Simulation summary

Q: What does r²SCAN + Boltzmann transport with a constant mean free path give for B$_{2}$LuRh$_{3}$ (#191) (geometry optimized at the r²SCAN level) (remark: this method missed its lab check; may not be converged; the bands' parts of the mean Hall coefficient nearly cancel, so unequal scattering could change even its sign; so anisotropic that a polycrystal's value can lie far from the mean)?
A: The apparent carrier concentration from the magnitude of the mean Hall coefficient at 295 K is 3.92 ×10²² cm⁻³ and the Hall mobility per nm of mean free path at 295 K is 1.27 cm2/V·s.